Compound & Space group & Case & Method & Remark & Result \\
\hline
SnSSe & #186 & - & r2SCAN+D3(BJ) & - & minimum optical phonon frequency ω$_{min}$ at the Γ point (imaginary modes negative) 25.02 cm⁻¹ \\
Al$_3$GaO$_4$ & #1 & uniaxially strained by +1.2% along [001] & GW (G0W0 from HSE06) & - & theoretical smallest direct gap 4.876 eV \\
SrCaS$_2$ & #166 & - & SOGGA11-X & - & theoretical smallest direct gap 6.034 eV \\
Ca2PdPtH8 & C2/m & - & HSE06 & doubtful: it includes the strain energy of another functional's geometry & ΔH$_{mix}$ relative to CaPtH$_4$ (Immm) and CaPdH$_4$ (Immm) 0.138 meV/atom \\
HfSn2SiO8 & I-4m2 & - & PET-OMat-S (machine-learned potential) & - & shear modulus (VRH average) 55.01 GPa; VRH-averaged elastic modulus E 149.0 GPa; C$_{11}$ 277.6 GPa; C$_{12}$ 72.42 GPa; C$_{13}$ 120.9 GPa; C$_{33}$ 396.9 GPa \\
ZrHf$_2$SSe$_5$ & #156 & - & rVV10 & - & E$_f$ -1.36 eV/atom \\
In$_4$Al$_2$AsPSb$_4$ & #5 & under an applied pressure of 1 GPa & HSE06 & - & theoretical smallest direct gap 0.758 eV \\
MgZn$_3$S$_2$Te$_2$ & #6 & - & r2SCAN & - & V/N 24.7 Å³ per atom \\
InGaAsP & #115 & [001] axis strained by +1.5%, remaining dimensions unchanged & HISS & - & theoretical smallest direct gap 1.544 eV; E$_{strain}$ 2.034 meV/atom; stress along the uniaxial loading direction (positive for tension) 1.811 GPa \\
lime (CaO) & - & +1.6% (111) biaxial strain & rigid-ion Morse (force field) & - & E$_{strain}$ 3.803 meV/atom; mean in-plane stress (negative in compression) 2.748 GPa \\
CoPtSe$_4$ & #10 & uniaxially strained by -1.5% along [010] & r2SCAN & - & D(E) averaged from about 0.2 eV below to about 0.2 eV above E$_F$ 0.305 states/eV per atom \\
KBrCl$_2$ & #166 & - & AM05 & - & theoretical electronic band gap 2.35 eV \\